Calculated properties

r2SCAN+rVV10 gives a freestanding HfO₂ membrane with (010) faces and 2 cation layers, derived from the polar oIII polymorph (Pca2_1) (top and bottom surfaces each losing 2 O per 26 Å² cell and gaining 2 F per O lost, polar direction c) (remark: not checked against measurements; the film left that phase as it relaxed, and what it became depends on the search) a surface excess stress per side of the slab, parallel to the 5.04 Å cell axis (negative if compressive) of -0.25 N/m, an excess in-plane normal force per unit width per face perpendicular to the 5.04 Å cell edge (positive in tension) of -1.42 N/m and a magnitude of the excess shear force per unit length per face along the 5.04 Å cell edge of 0.00 N/m.
r2SCAN+rVV10 gives a free-standing (001) film of 2 cation layers cut from polar orthorhombic (Pca21) Hf0.5Zr0.5O2 (polar axis c, Hf and Zr in alternate planes, bare, faces named by its polarization as cut) (remark: not checked against measurements; the film left that phase as it relaxed, and what it became depends on the search) a surface excess stress per side of the slab, parallel to the 5.04 Å cell axis (negative if compressive) of 0.66 N/m, an excess in-plane normal force per unit width per face perpendicular to the 5.04 Å cell edge (positive in tension) of 1.47 N/m and a magnitude of the excess shear force per unit length per face along the 5.04 Å cell edge of 4.82 N/m.